When the 180° domain wall on (010) in polar orthorhombic (Pca21) Hf0.821Ti0.179O2 (tetragonal distortion of opposite sign in the two domains, polar layers at the same height, Pbca locally, 1 random configuration, cell size 168 sites) is calculated with HSE06 on r2SCAN+rVV10 geometries (remark: not checked against measurements), the wall energy is 12 mJ/m².
We ran r²SCAN on w-AgI with a 180° domain wall on (10-10) (zigzag-type domain wall, IDB* configuration, strained biaxially by +3% transverse to the polar axis) (remark: not checked against measurements; the functionals may have ended in unlike forms of the wall) and found that its wall energy is 25.8 mJ/m².
When the (100) 180° domain wall in tetragonal Pb0.667Ca0.333TiO3 (single random configuration of 180 sites) is calculated with r2SCAN+rVV10 (remark: not checked against measurements; the walls aren't all flat), the wall energy is 170 mJ/m² and the mean barrier for the wall to move one step, held flat is 143 mJ/m².
When the 180° domain wall on (11-20) in wurtzite Al0.583Lu0.417N (the armchair inversion boundary, one random arrangement of 240 sites) is calculated with HSE06 on r2SCAN+rVV10 geometries (remark: not checked against measurements), the wall energy is 184 mJ/m² and the mean barrier for the wall to move one step, held flat is 173 mJ/m².